## Si(100)-(2×1), with one Cl on each dimer atom, etch step (*Si)2CCl2 + Cl(g) → (*Si)CCl3 + *Si• (Cl• breaking the C-Si back bond, from the C side; once the site has reacted with 1 Cl2; C in place of the reacting Si atom), 1.18 nm² cell
r2SCAN+rVV10 results
remark: includes the strain of a crowded layer; other bonds change too; without the halogen atom's spin-orbit coupling
reaction ZPE change, ΔZPE_rxn (product minus separated reactants): 0.04 eV

## rutile SnO$_2$(110), hydroxylated with 4.7 terminal OH/nm² and 4.7 bridging OH/nm², reaction O-Sn(tBu)(NMe2)2* + H2O → O-Sn(tBu)(NMe2)(OH)* + HNMe2 (co-reactant's ligand exchange; following O-H* + Sn(tBu)(NMe2)3 → O-Sn(tBu)(NMe2)2* + HNMe2; the grafted Sn is bonded to one O of the surface), in-plane supercell area 1.29 nm²
r2SCAN+rVV10 results
remark: other bonds change too; sensitive to the slab's thickness
ZPE contribution to the overall reaction energy, with reactants and products both at infinite separation: 0.09 eV

## LiF(100), ligand transfer F* + Si(CH3)3(OCH3) → OCH3* + SiF(CH3)3, which hands OCH3 to a top Li atom (originally bonded to 5 F), 1.18 nm² cell
r2SCAN+rVV10 results
remark: a surface atom is also pulled from its site; the product has a lower form
ZPE(separated products) − ZPE(separated reactants): 0.05 eV

## amorphous SiO2 with 2.1 OSiMe3 and 2.1 OH per nm², etch step (*O)3Si(OSi(CH3)3) + HF(g) → (*O)3SiF + Si(CH3)3(OH)(g) (HF replacing OSi(CH3)3), at the Si that starts bonded to O at 1.59, O at 1.61, O at 1.65 and O at 1.65 Å, whose 1.59 Å bond breaks, 1.45 nm² cell
r2SCAN+rVV10 results
remark: one patch of a glass that a learned potential made; one site of one small amorphous model; the product has a lower form
zero-point vibrational energy (ZPVE) correction to the reaction energy, with reactants and products at infinite separation: 0.02 eV

## F-terminated wurtzite ZnO(10-10) with 11.9 F/nm², ligand transfer F* + SiHCl3 → Cl* + SiHFCl2, which hands Cl to a top Zn atom (originally bonded to 4 F and 1 O), 1.34 nm² slab cell
r2SCAN+rVV10 results
remark: the ligand ends on another atom; the surface is metastable, as it has a lower form
ZPE(separated products) − ZPE(separated reactants): 0.02 eV

## bare TiN(100), reaction WF6 → WF5* + F* (dissociative adsorption), 1.16 nm² cell
r2SCAN+rVV10 results
remark: its electronic state is in doubt; the path was followed in a higher electronic state
difference in zero-point energy between the product and the separated reactants (product minus reactants): -0.01 eV

## borophosphosilicate glass with a 3:2:14 molar ratio of boron to phosphorus to silicon (model composition Si$_{28}$B$_6$P$_4$O$_{75}$), reaction P-O + HCl → P-Cl + H-O of one molecule with one P-O bond, one site selected for a low-lying product, d(P–O) = 1.58 Å, ∠P–O–Si = 122°, attacked P with 4 O neighbors, leaving O with 1 P and 1 Si
r2SCAN+rVV10 results
remark: the glass is a bond-switching model; other bonds change too; the molecule splits at another bond first
reaction-energy zero-point correction ΔZPE (free gas and pristine glass as reference): 0.15 eV

## otherwise clean germanium (001)-(2×1) surface, reaction GaCH3* → Ga* + CH3* (decomposition of an adsorbed fragment; the group's CH3 moves to a surface Ge atom that is two bonds from its site) bridging the two atoms of one dimer (Ge and Ge), in-plane supercell area 2.56 nm²
r2SCAN+rVV10 results
remark: the initial surface has a lower form; the surface rearranged as it relaxed
ΔE$_{ZPE}$ of the reaction: 0.03 eV

## OH-terminated α-Al$_2$O$_3$(0001) with a bridging-OH coverage of 15.3 per nm², reaction O-H* + (O)2TiCl2* → (O)3TiCl* + HCl (later ligand exchange; following O-H* + TiCl4 → O-TiCl3* + HCl and then O-H* + O-TiCl3* → (O)2TiCl2* + HCl; the grafted Ti is bonded to two O and one OH of the surface), in-plane supercell area 1.37 nm²
r2SCAN+rVV10 results
zero-point energy correction to the reaction energy to the separated products: -0.16 eV

## TiO$_2$ (amorphous), reaction Ti-O + HCl → Ti-Cl + H-O of one molecule with one Ti-O bond, for one 1.92 Å Ti–O bond chosen for its low-energy transition state, attacked Ti coordinated by 5 O, leaving O by 3 Ti, Ti–O–Ti angles 101° and 131° to that bond
r2SCAN+rVV10 results
remark: a learned potential made the glass; other bonds change too; the attacked bond doesn't fully break
reaction-energy zero-point correction ΔZPE (free gas and pristine glass as reference): 0.16 eV

## bare Ta(110), reaction SiH2Cl2 → SiH2Cl* + Cl* (dissociative adsorption), 1.23 nm² cell
r2SCAN+rVV10 results
remark: other bonds change too
difference in zero-point energy between the product and the separated reactants (product minus reactants): -0.05 eV

## tetragonal-phase SrTiO$_3$(001), SrO-terminated and hydroxylated (3.3 Sr–OH–Sr bridges and 3.3 lattice OH per nm²), etch step *Sr + *OH + HF(g) + HF(g) → *Sr-F + HF(g) + H2O(g) (HF turning OH into H2O, with a second HF as the proton's relay, with its F going to Sr), 1.21 nm² slab cell
r2SCAN+rVV10 results
remark: other bonds change too; the surface is metastable, as it has a lower form
ZPE(separated products) − ZPE(separated reactants): 0.01 eV